Simulation summary

| formula | space group | theory | formation energy per atom [eV atom⁻¹] |
|---|---|---|---|
| monoclinic LaKSiS$_4$ | P2$_1$, no. 4 | r2SCAN | -1.7 |
| CsPbHgF3 | P4mm | r2SCAN | -2.2 |
| LuSb2O4Cl | R-3m | r2SCAN | -2.1 |
| cubic ScLa$_3$O | Pm$\bar{3}$m, no. 221 | r2SCAN | -1.2 |
| orthorhombic CuSr$_2$O$_3$ | Immm, no. 71 | rev-vdW-DF2 | -2.3 |
| Li2MgTl | Fm-3m | r2SCAN | -0.2 |
| trigonal PbK$_2$F$_6$ | P$\bar{3}$1c, no. 163 | PBEsol | -2.4 |
| tetragonal Ga$_2$ZnZr | P4$_2$/mmc, no. 131 | r2SCAN | -0.5 |
| rhombohedral Li$_3$PH$_2$ | R3c, no. 161 | r2SCAN | -0.5 |
| PdO2 | Pnnm | r2SCAN+rVV10 | -0.5 |
| tetragonal ZnHgGeS$_4$ | I$\bar{4}$, no. 82 | r2SCAN | -0.5 |
| hexagonal Tc$_3$LaSi$_2$ | P6/mmm, no. 191 | r2SCAN | -0.4 |
| rhombohedral CuRuLiSi | R$\bar{3}$m, no. 166 | r2SCAN | -0.3 |
| trigonal ordered K$_{2.5}$Li$_{2.5}$Sb | P3m1, no. 156 | r2SCAN | -0.4 |
| orthorhombic Tl$_2$Li$_2$SiSe$_4$ | Ibam, no. 72 | r2SCAN+rVV10 | -0.9 |
| hexagonal Sr$_3$N | P6$_3$/mcm, no. 193 | rev-vdW-DF2 | -0.5 |